Calculated properties

pyrrole adsorbed on bare Rh(111), coverage 1.01 per nm², intact
functional: rev-vdW-DF2
shortest C_ads–Rh_surf bond distance: 2.12 angstrom